{"formula": "tetragonal TlS", "sg": "I4/mcm", "case": "(100) surface, 7.7 Å film", "xc": "r2SCAN", "valence band maximum below the vacuum level [eV]": 6.04}
{"formula": "(11-20)-oriented hexagonal Lu2O2Se surface", "sg": "No. 194", "case": "5.6 Å film", "xc": "r2SCAN", "valence band maximum below the vacuum level [eV]": 5.24}
{"formula": "OsTe2", "case": "film, in (010) orientation,, about 13 Å thick", "xc": "optB88-vdW", "valence band maximum below the vacuum level [eV]": 4.86}
{"formula": "(0 1 0)-oriented monoclinic ZnBi2F8 surface", "sg": "No. 12", "case": "3.7 Å film", "xc": "HISS", "valence band maximum below the vacuum level [eV]": 9.10}
{"formula": "(10-10)-oriented trigonal Rb2LiCrBr6 surface", "sg": "No. 164", "case": "6.3 Å film", "xc": "r2SCAN", "valence band maximum below the vacuum level [eV]": 6.02}
{"formula": "monoclinic Hf2ZrTiSe8", "sg": "No. 3", "case": "free-standing 2D crystal, 2 layers", "xc": "r2SCAN+D3(BJ)", "valence band maximum below the vacuum level [eV]": 5.76}
{"formula": "AcScTeO6", "sg": "P312", "case": "(11-20) surface, 5.4 Å film", "xc": "PBEsol", "valence band maximum below the vacuum level [eV]": 6.63}
{"formula": "SnGeBi2Se5", "sg": "Cm", "case": "(010) surface, 5.8 Å film", "xc": "PBEsol", "valence band maximum below the vacuum level [eV]": 4.63}
{"formula": "BiSbSeTe2", "case": "free-standing 2D crystal", "xc": "r2SCAN", "remark": "doubtful", "valence band maximum below the vacuum level [eV]": 5.36}
{"formula": "(1 0 0)-oriented melilite-type Ba2CuGe2O7 surface", "case": "4.2 Å film", "xc": "r2SCAN", "valence band maximum below the vacuum level [eV]": 4.90}
{"formula": "(0 1 0)-oriented orthorhombic Ga5PAs3Sb surface", "sg": "No. 44", "case": "8.1 Å film", "xc": "r2SCAN+D3(BJ)", "valence band maximum below the vacuum level [eV]": 4.91}
{"formula": "(1 1 0)-oriented monoclinic BaBiBO4 surface", "sg": "No. 12", "case": "9.5 Å film", "xc": "r2SCAN+D3(BJ)-ATM", "valence band maximum below the vacuum level [eV]": 5.43}
{"formula": "Ge5Si", "sg": "C2/m", "case": "(100) surface, 11.9 Å film, hydrogen-capped", "xc": "r2SCAN", "valence band maximum below the vacuum level [eV]": 4.45}
{"formula": "BaTeO4", "sg": "P21/c", "case": "(001) surface, 13.5 Å film", "xc": "HSE06", "valence band maximum below the vacuum level [eV]": 6.36}
{"formula": "monoclinic WMoS2Te2", "sg": "No. 6", "case": "free-standing 2D crystal, 1 layer", "xc": "TASK", "remark": "doubtful", "valence band maximum below the vacuum level [eV]": 5.87}
{"formula": "(0 0 1)-oriented monoclinic K2RuBr6 surface", "sg": "No. 12", "case": "11.8 Å film", "xc": "v2-sregTM", "valence band maximum below the vacuum level [eV]": 5.71}
{"formula": "CdBr2", "sg": "P63mc", "case": "sheet, 4 layers", "xc": "r2SCAN+D4", "valence band maximum below the vacuum level [eV]": 7.63}
{"formula": "MgZn4Se4Te", "sg": "Imm2", "case": "(100) surface, 8.2 Å film", "xc": "PBEsol", "valence band maximum below the vacuum level [eV]": 5.44}
{"formula": "HfSSe", "case": "neutral Se-on-Hf antisite (Se_Hf) (next to 2 S and 4 Se) in a sheet, 36-atom cell", "xc": "r2SCAN", "valence band maximum below the vacuum level [eV]": 6.34}
{"formula": "(11-20)-oriented rhombohedral FrLuSe2 surface", "sg": "No. 166", "case": "6.2 Å film", "xc": "HSE06", "valence band maximum below the vacuum level [eV]": 4.23}
{"formula": "(1 0 0)-oriented monoclinic Ga4Al2AsSb5 surface", "sg": "No. 5", "case": "12.8 Å film", "xc": "PBEsol", "valence band maximum below the vacuum level [eV]": 4.67}
{"formula": "(11-20)-oriented trigonal RaCd2As2 surface", "sg": "No. 164", "case": "4.5 Å film", "xc": "TM", "valence band maximum below the vacuum level [eV]": 3.85}
{"formula": "(1 1 0)-oriented orthorhombic ZrSnS4 surface", "sg": "No. 74", "case": "10.3 Å film", "xc": "rSCAN", "valence band maximum below the vacuum level [eV]": 6.49}
{"formula": "(1 0 0)-oriented orthorhombic HgGeSe surface", "sg": "No. 31", "case": "11.6 Å film", "xc": "HISS", "valence band maximum below the vacuum level [eV]": 4.88}
{"formula": "(0 1 0)-oriented orthorhombic Sr2CeO4 surface", "sg": "No. 55", "case": "10.3 Å film", "xc": "r2SCAN", "valence band maximum below the vacuum level [eV]": 4.40}
{"formula": "BaO", "case": "film, in (10-10) orientation,, about 8 Å thick, with Sr for the outermost Ba", "xc": "HISS+SOC", "valence band maximum below the vacuum level [eV]": 4.35}
{"formula": "(0 1 0)-oriented orthorhombic Cu2GeSe3 surface", "sg": "No. 36", "case": "10.1 Å film", "xc": "HISS", "valence band maximum below the vacuum level [eV]": 5.85}
{"formula": "(1 0 0)-oriented orthorhombic InGa2N2As surface", "sg": "No. 44", "case": "3.4 Å film", "xc": "PBEsol", "valence band maximum below the vacuum level [eV]": 4.33}
{"formula": "(11-20)-oriented anti-CdCl2-type Cs2O surface", "case": "10.3 Å film", "xc": "LDA", "valence band maximum below the vacuum level [eV]": 2.56}
{"formula": "(11-20)-oriented rhombohedral LuCuO2 surface", "sg": "No. 166", "case": "6.8 Å film", "xc": "PBEsol", "valence band maximum below the vacuum level [eV]": 4.15}
{"formula": "(1 0 0)-oriented monoclinic AuAsO3 surface", "sg": "No. 12", "case": "4.8 Å film", "xc": "r2SCAN", "valence band maximum below the vacuum level [eV]": 6.57}
{"formula": "(1 0 0)-oriented monoclinic Tl5Br4I surface", "sg": "No. 12", "case": "13.5 Å film", "xc": "HSEsol", "valence band maximum below the vacuum level [eV]": 5.95}